A neutral nitrogen interstitial defect (N<sub>i</sub>) in AgAu<sub>5</sub> (space group #123) (supercell size: 24 atoms) was studied in MS-B86bl, where its electronic density of states near the Fermi level (within about 0.4 eV) equals 0.335 states/eV per atom.
The (10-10) surface of MgYNi2Ga2 (space group P-3m1) (14.4 Å film) was studied in SevenNet-l3i5 (machine-learned potential), where its surface energy γ equals 1.27 J m-2.
Within r2SCAN, cobalt on the tantalum site (Co<sub>Ta</sub>) (6-fold site) in epsilon-TaN (space group #189) (site fraction 1/18) is found to have an electronic density of states near the Fermi level (within about 0.4 eV) of 0.148 states/eV per atom.
A (001)-oriented surface of Mo<sub>3</sub>Ta<sub>4</sub> (space group #12) (14.1 Å thick film) was studied in PBEsol, where its electronic density of states near the Fermi level (within about 0.2 eV) equals 0.937 states/eV per atom.
Within vdW-DF3-opt2, ordered Cs<sub>0.5</sub>K<sub>0.5</sub>HBr<sub>2</sub> (space group #97) is found to have a B<sub>0</sub> of 14 GPa.
Within HSE12, the (001) surface of RhPSe (space group P213) (11.6 Å film) is found to have an E<sub>vac</sub> − E<sub>VBM</sub> of 5.61 eV.
NiPt<sub>2</sub>Ta (space group #59) was studied in r2SCAN, where its lattice parameter along the a axis equals 4.441 Å, its lattice constant b equals 5.430 Å and its unit-cell parameter c equals 4.802 Å.
Fe<sub>4</sub>MoHf<sub>5</sub> (space group #123) was studied in HSE06, where its electronic density of states near the Fermi level (within about 0.2 eV) equals 0.357 states/eV per atom.
A neutral vacant silicon site (Va<sub>Si</sub>) in InCuSiSe<sub>4</sub> (space group #82) (supercell size: 35 atoms) was studied in PBEsol, where its calculated largest eigenvalue gap in the neighborhood of the Fermi level equals 0.915 eV and its calculated energy separation between the highest filled and lowest empty states equals 0.915 eV.
Within r2SCAN, copper on the manganese site (Cu<sub>Mn</sub>) in Co<sub>3</sub>MnSe<sub>4</sub> (space group #215) (site fraction 1/4) (remark: doubtful) is found to have an electronic density of states near the Fermi level (within about 0.4 eV) of 0.600 states/eV per atom, an electron spin polarization in an energy window around E<sub>F</sub> of 32.82 %, a net μ<sub>spin</sub> per cell of 6.445 μB and a maximum local spin moment of 2.386 μB.
Within EAM (force field), CuWTi<sub>2</sub> (space group #123) (remark: doubtful: it relaxed to a cell whose proportions differ from the given one's by over 8%) is found to have a lowest ω<sub>opt</sub>(Γ) (< 0 if imaginary) of 133.8 cm^-1.
Within PBEsol, PbCdEu (space group #186) is found to have a volume of 27.6 Å^3/atom.
Silver on the iridium site (Ag<sub>Ir</sub>) (site 1 of 3) in Ir<sub>5</sub>Ta<sub>3</sub> (space group #65) (site fraction 1/20) was studied in PBEsol, where its electronic density of states near the Fermi level (within about 0.4 eV) equals 0.697 states/eV per atom.
Within LDA, GaZn<sub>2</sub>Hf<sub>2</sub> (space group #127) (remark: doubtful: it includes the strain energy of another functional's geometry) is found to have an E<sub>f</sub> of -0.28 eV atom⁻¹.
Within LDA, YSI (space group #59) (remark: doubtful) is found to have an effective mass of electrons of 0.69 m_e.
Zn2Si2As3P (space group C2) was studied in PET-OMAD-S (machine-learned potential), where its B<sub>0</sub> equals 76 GPa.
Within PBEsol, CdPb<sub>4</sub>S<sub>5</sub> (space group #71) (remark: without LO-TO splitting) is found to have a highest Γ-point phonon frequency of 248 cm^-1.
Within r2SCAN50, nitrogen on the oxygen site (N<sub>O</sub>) in CaO (space group #194) (site fraction 1/16) is found to have a calculated energy separation between the highest filled and lowest empty states of 6.238 eV, a net μ<sub>spin</sub> per cell of 1 μB and a maximum local spin moment of 0.582 μB.
A (11-20)-oriented surface of ordered LiBa<sub>0.5</sub>Sr<sub>0.5</sub>Sb (space group #164) (9.7 Å thick film) was studied in r2SCAN, where its surface energy γ equals 0.62 J m-2.
Y substituting for Ba in Ba2NiOsO6 (space group Fm-3m) (1 in 8) was studied in vdW-DF-cx, where its electronic density of states near the Fermi level (within about 0.4 eV) equals 0.523 states/eV per atom, its electron spin polarization in an energy window around E<sub>F</sub> equals 26.11 %, its net μ<sub>spin</sub> per cell equals 15.62 μB and its maximum local spin moment equals 1.568 μB.
Within HSE06, a (110)-oriented surface of ZnLa<sub>2</sub>Ca (space group #99) (5.2 Å thick film) is found to have an electronic density of states near the Fermi level (within about 0.2 eV) of 0.889 states/eV per atom.
Within r2SCAN+D3(BJ)-ATM+SOC, the (100) surface of Y5Bi4Se (space group I4/m) (9.7 Å film) is found to have a work function φ of 3.47 eV.
Titanium on the antimony site (Ti<sub>Sb</sub>) in a sheet of SbBO<sub>3</sub> (site fraction 1/6) was studied in r2SCAN (remark: doubtful), where its calculated largest eigenvalue gap in the neighborhood of the Fermi level equals 2.055 eV.
A neutral Ge vacancy in Cu2GeSTe2 (space group Cm) (30-atom cell, from the pure elements) was studied in r2SCAN, where its ΔE<sub>f</sub> equals 0.89 eV.